Calculated properties

Within DFT (r2SCAN), Au₉Li in Pmmm (remark: without LO-TO splitting) is found to have a highest zone-center phonon of 309 cm⁻¹. Within DFT (PBEsol), NbRu5Si4 in P4/mmm (remark: without LO-TO splitting) is found to have a highest zone-center phonon of 456 cm⁻¹. Within DFT (PBEsol), L12 TiAl3 in Pm-3m (-3% uniaxial strain along [110]) (remark: without LO-TO splitting) is found to have a highest zone-center phonon of 380 cm⁻¹. Within DFT (PBEsol), Pb2MgGeS4 in Pmm2 (remark: without LO-TO splitting) is found to have a highest zone-center phonon of 251 cm⁻¹. CaPdSi₂Ge in I4mm was studied in DFT (PBEsol) (remark: without LO-TO splitting), where its highest zone-center phonon equals 327 cm⁻¹. NaAgGa₂S₄ in I4̄2m was studied in MACE-MPA-0 (machine-learned potential) (remark: without LO-TO splitting), where its highest zone-center phonon equals 311 cm⁻¹. BaCdAsF in P4/nmm (under uniaxial strain of -1.5% in the [001] direction) was studied in DFT (PBEsol) (remark: without LO-TO splitting), where its highest zone-center phonon equals 253 cm⁻¹. Within GFN1-xTB (tight binding), RuRh₈ in I4/mmm (remark: without LO-TO splitting) is found to have a highest zone-center phonon of 193 cm⁻¹.